| Formula | Symmetry | Case | Method | Remark | Result | experiment |
|---|---|---|---|---|---|---|
| Ba2CaWS6 | I4/m | +1% biaxial strain in the (100) plane | PBEsol | doubtful: the gap is so narrow that the bands may be inverted | electron effective mass 0.40 electron masses | - |
| NbBr5 | I4/m | - | optB88-vdW | doubtful: it includes the strain energy of another functional's geometry | formation energy -1.1 eV per atom | NbBr5 (phase not stated): formation enthalpy = -556.4 kJ/mol, or -0.9611 eV/atom (298 K) |
| ordered In0.5Ga0.5P0.75Sb0.25 | Pm | - | PET-MAD-S 1.6 (machine-learned potential) | - | volume 25 Å³ per atom | - |
| Ga5AlN6 | R3 | - | r2SCAN+rVV10 | - | electron effective mass 0.21 electron masses | - |
| ordered HgSe0.8Te0.2 | I-4m2 | -2% uniaxial deformation along [001] | Stillinger-Weber (force field) | without LO-TO splitting | highest zone-center phonon 215 cm⁻¹ | - |
| cubic perovskite KSnI3 | Pm-3m | - | LDA | - | volume 45 Å³ per atom | - |
| NiPb3P4 | I-42m | - | PBE | - | volume 26 Å³ per atom | - |
| alpha-GaN | - | - | LDA | - | shear modulus (Hill average) 113.3 GPa; Young's modulus (Hill average) 286.8 GPa; elastic constant C11 367.2 GPa; elastic constant C12 139.1 GPa; elastic constant C13 101.5 GPa | shear modulus = 120 GPa (isotropic average), Young's modulus = 308 GPa (single crystal), C11 = 390 GPa (wurtzite, single crystal, bulk), C12 = 145 GPa (wurtzite, single crystal, bulk), C13 = 110 GPa (wurtzite, 298 K) |
| ZrTiSe4 | I-4m2 | +3% biaxial strain in the (001) plane | LDA | doubtful | density of states within about 0.2 eV of the Fermi level 0.234 states/eV per atom | - |
| L12 Pt3Sn | Pm-3m | at 2 GPa | PBE | - | density of states within about 0.2 eV of the Fermi level 0.298 states/eV per atom; mean Fermi velocity 3.044 10⁵ m/s | - |
| ordered GaP0.6As0.4 | R3m | ε_biax = +2.4% in the (0001) plane | PBE | - | electron effective mass 0.05 electron masses | - |
| Li6PBi | P-6m2 | - | SCAN | - | calculated smallest direct gap 1.551 eV | - |